Computed values

[transition-state theory with Eckart tunneling on ωB97M-V//ωB97X-D3(BJ)] the gas-phase protolysis Sc(Me-amd)Cp2 + HI → Sc(Me-amd)CpI + CpH, Me-amd: N,N'-dimethylacetamidinate (remark: this method missed its lab check on rates): log10 of the reaction efficiency k/k_coll at 100 °C in the high-pressure limit = -11.3, log10 of the reaction efficiency k/k_coll at 200 °C in the high-pressure limit = -10.0, log10 of the reaction efficiency k/k_coll at 300 °C in the high-pressure limit = -9.1, log10 of the reaction efficiency k/k_coll at 400 °C in the high-pressure limit = -8.5
[transition-state theory with Eckart tunneling on ωB97M-V//ωB97X-D3(BJ)] gas-phase reaction Ga(C₂H₅)(NH₂)₂ + NH₃ → Ga(NH₂)₃ + C₂H₆ (remark: this method missed its lab check on rates): log10 of the reaction efficiency k/k_coll at 100 °C in the high-pressure limit = -19.2, log10 of the reaction efficiency k/k_coll at 200 °C in the high-pressure limit = -16.4, log10 of the reaction efficiency k/k_coll at 300 °C in the high-pressure limit = -14.3, log10 of the reaction efficiency k/k_coll at 400 °C in the high-pressure limit = -12.9
[transition-state theory with Eckart tunneling on ωB97M-V//ωB97X-D3(BJ)] gas-phase reaction SiCl₂(CH₃)₂ + HCl → SiCl₃CH₃ + CH₄ (remark: this method missed its lab check on rates): log10 of the reaction efficiency k/k_coll at 100 °C in the high-pressure limit = -30.3, log10 of the reaction efficiency k/k_coll at 200 °C in the high-pressure limit = -24.8, log10 of the reaction efficiency k/k_coll at 300 °C in the high-pressure limit = -21.2, log10 of the reaction efficiency k/k_coll at 400 °C in the high-pressure limit = -18.6
[transition-state theory with Eckart tunneling on ωB97M-V//ωB97X-D3(BJ)] the gas-phase protolysis Cu(acac)2 + (CH3)2NNH2 → Cu(CH3N(CH3)NH)(acac) + Hacac, Hacac: acetylacetone (enol), acac: acetylacetonate (remark: this method missed its lab check on rates): log10 of the reaction efficiency k/k_coll at 100 °C in the high-pressure limit = -12.0, log10 of the reaction efficiency k/k_coll at 200 °C in the high-pressure limit = -10.7, log10 of the reaction efficiency k/k_coll at 300 °C in the high-pressure limit = -9.9, log10 of the reaction efficiency k/k_coll at 400 °C in the high-pressure limit = -9.2
[transition-state theory with Eckart tunneling on ωB97M-V//ωB97X-D3(BJ)] insertion reaction Sn(CH₃)₄ + GeH₂ → Sn(GeH₂CH₃)(CH₃)₃ in the gas phase (remark: this method missed its lab check on rates; may be far slower at low pressure): log10 of the reaction efficiency k/k_coll at 100 °C in the high-pressure limit = -6.7, log10 of the reaction efficiency k/k_coll at 200 °C in the high-pressure limit = -6.2, log10 of the reaction efficiency k/k_coll at 300 °C in the high-pressure limit = -5.8, log10 of the reaction efficiency k/k_coll at 400 °C in the high-pressure limit = -5.5
[transition-state theory with Eckart tunneling on ωB97M-V//ωB97X-D3(BJ)] gas-phase ligand exchange between SiBr₄ and SiH₂Cl₂ to form SiHBr₃ and SiHBrCl₂ (remark: not checked against measurements): log10 of the reaction efficiency k/k_coll at 100 °C in the high-pressure limit = -30.9, log10 of the reaction efficiency k/k_coll at 200 °C in the high-pressure limit = -25.6, log10 of the reaction efficiency k/k_coll at 300 °C in the high-pressure limit = -22.1, log10 of the reaction efficiency k/k_coll at 400 °C in the high-pressure limit = -19.6
[transition-state theory with Eckart tunneling on ωB97M-V//ωB97X-D3(BJ)] gas-phase reaction of CpNi(allyl) with BCl₃ to give CpNiCl and BCl₂CH₂CHCH₂ (remark: not checked against measurements; spin-contaminated; needs a change of spin, so may be far slower): log10 of the singlet-channel reaction efficiency k/k_coll at 100 °C in the high-pressure limit = -10.4, log10 of the singlet-channel reaction efficiency k/k_coll at 200 °C in the high-pressure limit = -9.4, log10 of the singlet-channel reaction efficiency k/k_coll at 300 °C in the high-pressure limit = -8.8, log10 of the singlet-channel reaction efficiency k/k_coll at 400 °C in the high-pressure limit = -8.3
[transition-state theory with Eckart tunneling on ωB97M-V//ωB97X-D3(BJ)] the gas-phase protolysis TiBr4 + PH3 → Ti(PH2)Br3 + HBr (remark: this method missed its lab check on rates): log10 of the reaction efficiency k/k_coll at 100 °C in the high-pressure limit = -24.9, log10 of the reaction efficiency k/k_coll at 200 °C in the high-pressure limit = -20.4, log10 of the reaction efficiency k/k_coll at 300 °C in the high-pressure limit = -17.4, log10 of the reaction efficiency k/k_coll at 400 °C in the high-pressure limit = -15.2
[transition-state theory with Eckart tunneling on ωB97M-V//ωB97X-D3(BJ)] the gas-phase abstraction MoH2Cp2 + F → MoHCp2 + HF (remark: not checked against measurements; in ωB97M-V at 300 °C it's limited by collisions, so only an upper bound; overstated, as the saddle lies below the reactants): log10 of the reaction efficiency k/k_coll at 100 °C in the high-pressure limit = 0.0, log10 of the reaction efficiency k/k_coll at 200 °C in the high-pressure limit = 0.0, log10 of the reaction efficiency k/k_coll at 300 °C in the high-pressure limit = 0.0, log10 of the reaction efficiency k/k_coll at 400 °C in the high-pressure limit = 0.0
[transition-state theory with Eckart tunneling on ωB97M-V//ωB97X-D3(BJ)] gas-phase ligand exchange between AlH(CH₃)₂ and SiF₄ to form AlH(CH₃)F and SiF₃CH₃ (remark: not checked against measurements): log10 of the reaction efficiency k/k_coll at 100 °C in the high-pressure limit = -9.9, log10 of the reaction efficiency k/k_coll at 200 °C in the high-pressure limit = -8.9, log10 of the reaction efficiency k/k_coll at 300 °C in the high-pressure limit = -8.3, log10 of the reaction efficiency k/k_coll at 400 °C in the high-pressure limit = -7.8
[transition-state theory with Eckart tunneling on ωB97M-V//ωB97X-D3(BJ)] gas-phase ligand exchange between AlH₂Cl and SiH₄ to form AlH₃ and SiH₃Cl (remark: not checked against measurements): log10 of the reaction efficiency k/k_coll at 100 °C in the high-pressure limit = -14.8, log10 of the reaction efficiency k/k_coll at 200 °C in the high-pressure limit = -12.4, log10 of the reaction efficiency k/k_coll at 300 °C in the high-pressure limit = -10.8, log10 of the reaction efficiency k/k_coll at 400 °C in the high-pressure limit = -9.6
[transition-state theory with Eckart tunneling on ωB97M-V//ωB97X-D3(BJ)] gas-phase protonolysis WOF₄ + (CH₃)₃CNH₂ → WO((CH₃)₃CNH)F₃ + HF (remark: this method missed its lab check on rates): log10 of the reaction efficiency k/k_coll at 100 °C in the high-pressure limit = -8.4, log10 of the reaction efficiency k/k_coll at 200 °C in the high-pressure limit = -7.6, log10 of the reaction efficiency k/k_coll at 300 °C in the high-pressure limit = -7.1, log10 of the reaction efficiency k/k_coll at 400 °C in the high-pressure limit = -6.8
[transition-state theory with Eckart tunneling on ωB97M-V//ωB97X-D3(BJ)] insertion reaction SiBr₄ + GeH₂ → GeH₂BrSiBr₃ in the gas phase (remark: this method missed its lab check on rates; overstated, as the saddle lies below the reactants; may be far slower at low pressure): log10 of the reaction efficiency k/k_coll at 100 °C in the high-pressure limit = -4.9, log10 of the reaction efficiency k/k_coll at 200 °C in the high-pressure limit = -4.8, log10 of the reaction efficiency k/k_coll at 300 °C in the high-pressure limit = -4.7, log10 of the reaction efficiency k/k_coll at 400 °C in the high-pressure limit = -4.6
[transition-state theory with Eckart tunneling on ωB97M-V//ωB97X-D3(BJ)] gas-phase ligand exchange via proton transfer RhCl₃ + (CH₃)₃CNH₂ → Rh((CH₃)₃CNH)Cl₂ + HCl (remark: this method missed its lab check on rates; a ground state's spin is unsure; needs a change of spin, so may be far slower; overstated, as the saddle lies below the reactants; the pair may be trapped as a complex): log10 of the singlet-channel reaction efficiency k/k_coll at 100 °C in the high-pressure limit = -2.0, log10 of the singlet-channel reaction efficiency k/k_coll at 200 °C in the high-pressure limit = -2.8, log10 of the singlet-channel reaction efficiency k/k_coll at 300 °C in the high-pressure limit = -3.4, log10 of the singlet-channel reaction efficiency k/k_coll at 400 °C in the high-pressure limit = -3.7
[transition-state theory with Eckart tunneling on ωB97M-V//ωB97X-D3(BJ)] the gas-phase ligand exchange Mo((CH3)3CN)2(N(CH3)2)2 + SiH2Cl2 → Mo((CH3)3CN)2(N(CH3)2)Cl + SiH2ClN(CH3)2 (remark: not checked against measurements; overstated, as the saddle lies below the reactants): log10 of the reaction efficiency k/k_coll at 100 °C in the high-pressure limit = -8.2, log10 of the reaction efficiency k/k_coll at 200 °C in the high-pressure limit = -8.2, log10 of the reaction efficiency k/k_coll at 300 °C in the high-pressure limit = -8.2, log10 of the reaction efficiency k/k_coll at 400 °C in the high-pressure limit = -8.1
[transition-state theory with Eckart tunneling on ωB97M-V//ωB97X-D3(BJ)] gas-phase reaction GaH₂F + H₂ → GaH₃ + HF (remark: this method missed its lab check on rates): log10 of the reaction efficiency k/k_coll at 100 °C in the high-pressure limit = -17.3, log10 of the reaction efficiency k/k_coll at 200 °C in the high-pressure limit = -14.4, log10 of the reaction efficiency k/k_coll at 300 °C in the high-pressure limit = -12.5, log10 of the reaction efficiency k/k_coll at 400 °C in the high-pressure limit = -11.1